First-principles data

ScNi5 (P6/mmm)
functional: r2SCAN + SOC
orbital moments (spins along c, Sc): -0.003 μB
orbital moments (spins along a, Sc): -0.003 μB